DFT results

| formula | space group | experiment | theory | result |
|---|---|---|---|---|
| half-Heusler LiGaSn | F-43m | - | r2SCAN | mass per unit volume 4.98 g/cm^3; cohesive energy 2.81 eV/atom; total density of states (TDOS) at E_F 0.03 per eV per atom |
| Rb3Cr4F12 | P1 | - | r2SCAN+U | mass per unit volume 4.07 g/cm^3 |
| LuPdGe | Pnma | - | r2SCAN | mass per unit volume 10.59 g/cm^3; energy relative to the most stable decomposition products 9 meV/atom; cohesive energy 5.09 eV/atom; total density of states (TDOS) at E_F 0.40 per eV per atom |
| CsLiTe | P4/nmm | - | r2SCAN | mass per unit volume 4.16 g/cm^3; energy relative to the most stable decomposition products -42 meV/atom; cohesive energy 2.77 eV/atom |
| CoFeSe2 | P-4m2 | - | r2SCAN+rVV10 | mass per unit volume 5.61 g/cm^3; cohesive energy 4.12 eV/atom |
| Ba3In2S5Cl2 | Imm2 | - | r2SCAN+rVV10 | mass per unit volume 4.03 g/cm^3; energy relative to the most stable decomposition products 84 meV/atom; cohesive energy 4.37 eV/atom |
| KC5F3 | P-3 | - | r2SCAN+rVV10 | mass per unit volume 2.77 g/cm^3; energy relative to the most stable decomposition products 195 meV/atom; cohesive energy 5.71 eV/atom |
| Na2LiBe3As3 | P-6m2 | - | r2SCAN+rVV10 | mass per unit volume 3.17 g/cm^3; energy relative to the most stable decomposition products 33 meV/atom; cohesive energy 3.26 eV/atom |
| BaGeF6 | R-3m | density 4.56 g/cm³ | r2SCAN | mass per unit volume 4.84 g/cm^3; energy relative to the most stable decomposition products -127 meV/atom |
| Ba2CaMoO6 | I4/m | - | r2SCAN | mass per unit volume 5.70 g/cm^3; energy relative to the most stable decomposition products -48 meV/atom; cohesive energy 5.83 eV/atom |
| Li2ZrBr4Cl2 | Cc | - | r2SCAN | mass per unit volume 3.40 g/cm^3; energy relative to the most stable decomposition products 6 meV/atom; cohesive energy 3.69 eV/atom |
| NaPdPS4 | I4/mcm | - | PBE | mass per unit volume 2.74 g/cm^3; energy relative to the most stable decomposition products -25 meV/atom; cohesive energy 3.51 eV/atom |
| CaGeO3 | R-3 | CaGeO3 (perovskite, Pnma): density 5.17 g/cm³ | PBE | mass per unit volume 4.45 g/cm^3; energy relative to the most stable decomposition products 87 meV/atom; cohesive energy 5.23 eV/atom |
| cubic perovskite KBiO3 | - | - | r2SCAN | mass per unit volume 6.66 g/cm^3; energy relative to the most stable decomposition products 74 meV/atom; cohesive energy 3.55 eV/atom; total density of states (TDOS) at E_F 0.40 per eV per atom |
| CsCrBr3 | C2/c | - | r2SCAN+U | mass per unit volume 4.24 g/cm^3; energy relative to the most stable decomposition products -31 meV/atom |
| Ba5PdPb4 | P-1 | - | r2SCAN | mass per unit volume 6.76 g/cm^3; energy relative to the most stable decomposition products 49 meV/atom; cohesive energy 3.27 eV/atom; total density of states (TDOS) at E_F 0.33 per eV per atom |
| Ba2HfS4 | I4/mmm | - | r2SCAN+rVV10 | mass per unit volume 5.06 g/cm^3; energy relative to the most stable decomposition products 1 meV/atom; cohesive energy 5.61 eV/atom |
| ZrBr | P3m1 | - | r2SCAN+rVV10 | mass per unit volume 5.77 g/cm^3; energy relative to the most stable decomposition products 69 meV/atom; cohesive energy 4.84 eV/atom; total density of states (TDOS) at E_F 0.32 per eV per atom |
| Ca2Pb | Pnma | - | PBE | mass per unit volume 4.81 g/cm^3; energy relative to the most stable decomposition products -78 meV/atom; cohesive energy 2.81 eV/atom; total density of states (TDOS) at E_F 0.046 per eV per atom |
| NiCrO4 | Cmcm | - | r2SCAN+rVV10 | mass per unit volume 4.35 g/cm^3; energy relative to the most stable decomposition products -89 meV/atom; cohesive energy 5.03 eV/atom |
| ZrAl4C4 | R3m | - | r2SCAN | mass per unit volume 3.86 g/cm^3; energy relative to the most stable decomposition products 101 meV/atom; cohesive energy 5.92 eV/atom; total density of states (TDOS) at E_F 0.26 per eV per atom |
| CsCoFeO4 | I-4 | - | r2SCAN+rVV10 | mass per unit volume 3.83 g/cm^3; energy relative to the most stable decomposition products 65 meV/atom; cohesive energy 4.69 eV/atom |
| CsRb3Hg2F4 | P4mm | - | r2SCAN | mass per unit volume 5.55 g/cm^3; energy relative to the most stable decomposition products 51 meV/atom; cohesive energy 2.98 eV/atom |
| NaAgIn2Te4 | I-4 | - | r2SCAN+rVV10 | mass per unit volume 5.10 g/cm^3; energy relative to the most stable decomposition products 29 meV/atom; cohesive energy 2.95 eV/atom |